DFT results

r²SCAN predicts that Li13Sn5 [P-3m1] has an E_form of -0.44 eV per atom.